ZrURb2O6 [#99] was studied in r2SCAN, where its density equals 6.51 g/cm³, its energy above competing phases equals 46 meV/atom and its cohesive energy equals 6.04 eV/atom.